Computed values

formula, symmetry, system, theory, remark, calculated band gap [eV], measured
LiNbO2, P63/mmc, -, HSE06 hybrid DFT, -, 2.45, -
NaAgAl2F8, "Amm2, orthorhombic", -, an optimally tuned hybrid with spin-orbit coupling, -, 8.41, -
Sc5Al, P-6m2, -, r2SCAN meta-GGA, -, 0.00, -
Cd4(OH)BrCl4F2, R-3m, -, HSE06+D3, -, 2.09, -
K2LaTh5O11N, "Cm, monoclinic", -, HSE06 hybrid DFT, -, 3.93, -
Sr4Al2Sb2Se3, "R-3m, rhombohedral", -, HSE06 hybrid DFT, -, 1.12, -
Gd2BeSiO6, "R-3, rhombohedral", -, r2SCAN meta-GGA, -, 4.50, -
NaNdSe2, R-3m, -, r²SCAN+rVV10, 4f levels left out, 2.08, -
BaLu2O4, "Cmcm, orthorhombic", -, HSE06 hybrid DFT, -, 4.42, -
BiCu15MgZn8Ge7S32, P1, no spin, r²SCANh, -, 1.41, -
SnTa2O6, "Pnma, orthorhombic", -, HSE06 hybrid DFT, -, 2.94, -
CrBO3, R-3c, -, r²SCAN+U, -, 2.71, -
NiPt3Al4, "R3, rhombohedral", -, r2SCAN meta-GGA, -, 0.00, -
K2W4O13, P-3, -, HSE06 hybrid DFT, -, 3.37, -
Cs5Ti4O6F9, "P6_3/mmc, hexagonal", NSP calculation, HSE06 hybrid DFT, -, 4.45, -
chalcopyrite CuAlTe2, -, -, DD-RSH-CAM with spin-orbit coupling, -, 2.37, "band gap = 2.06 eV (chalcopyrite, 300 K)"